First-principles data

ThSi2-type yttrium disilicide by MS0 → density of electronic states g(E) within roughly 0.4 eV on either side of the Fermi level 0.430 states/eV per atom